the gas-phase ion-pair formation e⁻ + i-C4H10 → tBu⁺ + H⁻ + e⁻ (parent molecule: isobutane) was studied in B2GP-PLYP-D3(BJ)//ωB97X-D3(BJ) (remark: not checked against measurements), where its reaction threshold energy from thermochemistry at 0 K equals 10.18 eV.
gas-phase negative ion formation via e⁻ + MoF3(NH2) → MoF2(NH2)⁻ + F was studied in CCSD(T)//ωB97X-D3(BJ) (remark: not checked against measurements; a ground state's spin is unsure), where its reaction threshold energy from thermochemistry at 0 K equals 3.69 eV.
Within CCSD(T)//ωB97X-D3(BJ), ion-pair production in the gas phase (e + GeF(OH) → GeF⁺ + OH⁻ + e) (remark: not checked against measurements) is found to have a reaction threshold energy from thermochemistry at 0 K of 10.37 eV.
the gas-phase dissociative electron attachment e⁻ + C2H3F → CHF=CH + H⁻ (parent molecule: fluoroethylene) was studied in CCSD(T)//ωB97X-D3(BJ) (remark: not checked against measurements), where its reaction threshold energy from thermochemistry at 0 K equals 4.18 eV.
Within CCSD(T)//ωB97X-D3(BJ), dissociative electron attachment to gas-phase CF3OCF=CF2 forming CF2OCFCF2⁻ + F (parent molecule: perfluoro(methyl vinyl ether)) (remark: not checked against measurements) is found to have a reaction threshold energy from thermochemistry at 0 K of 3.24 eV.
the gas-phase DI process e⁻ + GaF(NH2) → 2e⁻ + GaF⁺ + NH2 was studied in PBE0-D3(BJ)//ωB97X-D3(BJ) (remark: not checked against measurements), where its reaction threshold energy from thermochemistry at 0 K equals 11.70 eV.
Within B2GP-PLYP-D3(BJ)//ωB97X-D3(BJ), the gas-phase dissociative electron attachment e⁻ + ZrCpF → ZrF + Cp⁻ (remark: not checked against measurements; a ground state's spin is unsure; spin-contaminated) is found to have a reaction threshold energy from thermochemistry at 0 K of 2.99 eV.
the gas-phase ion-pair formation e⁻ + PtOF2 → PtF2⁺ + O⁻ + e⁻ was studied in PBE0-D3(BJ)//ωB97X-D3(BJ) (remark: not checked against measurements), where its reaction threshold energy from thermochemistry at 0 K equals 12.42 eV.
the gas-phase dissociative ionization e⁻ + Cu(vtms) → Cu + SiMe3(vinyl)⁺ + 2 e⁻ (vtms: vinyltrimethylsilane) was studied in ωB97M-V//ωB97X-D3(BJ) (remark: not checked against measurements; unsure, as CCSD(T) disagrees), where its reaction threshold energy from thermochemistry at 0 K equals 9.46 eV.
Within PBE0-D3(BJ)//ωB97X-D3(BJ), gas-phase formation of the bare Zn⁺ ion via e⁻ + Zn(SiH3) → Zn⁺ + SiH3 + 2e⁻ (remark: not checked against measurements) is found to have a reaction threshold energy from thermochemistry at 0 K of 9.98 eV.
Within r2SCAN-D4//ωB97X-D3(BJ), gas-phase H⁺ formation via e⁻ + AuH → Au + H⁺ + 2e⁻ (remark: not checked against measurements) is found to have a reaction threshold energy from thermochemistry at 0 K of 16.83 eV.
Within ωB97M-V//ωB97X-D3(BJ), the gas-phase dissociative electron attachment e⁻ + TaCl3(NMe2) → TaCl2(NMe2)⁻ + Cl (remark: not checked against measurements; a ground state's spin is unsure) is found to have a reaction threshold energy from thermochemistry at 0 K of 3.73 eV.
Within ωB97M-V//ωB97X-D3(BJ), the gas-phase dissociative electron attachment e⁻ + SiEt(NMe2) → SiEt + NMe2⁻ (remark: not checked against measurements) is found to have a reaction threshold energy from thermochemistry at 0 K of 3.57 eV.
Within PBE0-D3(BJ)//ωB97X-D3(BJ), ion-pair production in the gas phase (e + AsHI → AsI⁺ + H⁻ + e) (remark: not checked against measurements) is found to have a reaction threshold energy from thermochemistry at 0 K of 10.56 eV.
the gas-phase dissociative ionization e⁻ + MeCpH → C5H5 (SMILES [C]1=CC=CC1) + CH3⁺ + 2 e⁻ (parent molecule: 1-methylcyclopentadiene) was studied in PBE0-D3(BJ)//ωB97X-D3(BJ), where its reaction threshold energy from thermochemistry at 0 K equals 14.53 eV.
Within r2SCAN-D4//ωB97X-D3(BJ), the F⁻ + CF3OCCF2 channel in DEA to gaseous CF3OCF=CF2 (parent molecule: perfluoro(methyl vinyl ether)) (remark: not checked against measurements) is found to have a reaction threshold energy from thermochemistry at 0 K of 1.84 eV.